Calculated properties

compound & theory & remark & result \\
\hline
asymmetric 40.5° grain boundary (5 -14 3)/(-5 -13 6) (Σ23) in CsCl-type NiAl & r²SCAN & - & excess volume divided by interface area, δV 0.35 Å; minimum Al-Al distance 2.51 Å; shortest aluminum-nickel distance 2.27 Å; minimum Ni-Ni distance 2.35 Å \\
asymmetric 52.2° grain boundary (5 -11 3)/(-5 -9 7) (Σ31) in bcc Mo & r²SCAN & - & excess volume divided by interface area, δV 0.21 Å; minimum Mo-Mo distance 2.46 Å \\
fcc Rh bicrystal boundary of asymmetric tilt type, 19.1° about [111], plane pair (-1 5 -4)/(-1 2 -1) & r²SCAN & - & excess volume divided by interface area, δV 0.33 Å; minimum Rh-Rh distance 2.39 Å \\
the asymmetric 52.2° grain boundary (3 -4 0)/(2 -11 10) (Σ75) in bcc Nb & r²SCAN & may depend on the cell's size & excess volume divided by interface area, δV 0.16 Å; minimum Nb-Nb distance 2.52 Å \\
asymmetric 21.8° grain boundary (1 -5 3)/(1 -17 5) (Σ21) in fcc Al & r²SCAN & - & excess volume divided by interface area, δV 0.28 Å; minimum Al-Al distance 2.61 Å \\
the asymmetric 44.4° grain boundary (1 -11 5)/(-1 -1 1) (Σ21) in fcc Cu & r²SCAN & - & excess volume divided by interface area, δV 0.23 Å; minimum Cu-Cu distance 2.31 Å \\
the Si-rich antiphase boundary on (0 0 1) with displacement vector 1/3[0 0 -1] in C11b MoSi2 & r²SCAN & - & excess volume per area (against the perfect crystal with as many atoms) -0.05 Å; minimum Si-Si distance 2.54 Å; shortest silicon-molybdenum distance 2.57 Å; minimum Mo-Mo distance 3.20 Å \\
(0 0 1)//(-2 2 1) asymmetric tilt boundary between CsCl-type RuAl grains misoriented by 70.5° about [110] & r²SCAN & without spin, though a magnetic state lies lower & excess volume divided by interface area, δV 0.32 Å; minimum Al-Al distance 2.57 Å; shortest aluminum-ruthenium distance 2.42 Å; minimum Ru-Ru distance 2.33 Å \\
the Al-rich antiphase boundary on (1 0 0) with displacement vector 1/2[1 -1 1] in CsCl-type ScAl & r²SCAN & without spin, though a magnetic state lies lower & excess volume per area (against the perfect crystal with as many atoms) 0.14 Å; minimum Al-Al distance 2.76 Å; shortest aluminum-scandium distance 2.91 Å; minimum Sc-Sc distance 3.37 Å \\
Al-rich antiphase boundary on (1 1 1) with displacement vector 1/2[1 0 0] in fluorite PtAl2 & r²SCAN & - & excess volume per area (against the perfect crystal with as many atoms) 0.46 Å; minimum Al-Al distance 2.92 Å; shortest aluminum-platinum distance 2.47 Å; minimum Pt-Pt distance 4.16 Å \\
asymmetric 40.5° grain boundary (5 -14 3)/(-5 -13 6) (Σ23) in fcc Ir & r²SCAN & - & excess volume divided by interface area, δV 0.42 Å; minimum Ir-Ir distance 2.38 Å \\
a fault with a vector of about [0 -0.15 0.33], which began as the W-rich antiphase boundary on (0 0 1) with displacement vector 1/3[0 0 1] in C11b WSi2 & r²SCAN & it slid to another displacement vector as it relaxed & excess volume per area (against the perfect crystal with as many atoms) 0.34 Å; minimum Si-Si distance 2.59 Å; shortest silicon-tungsten distance 2.57 Å; minimum W-W distance 2.97 Å \\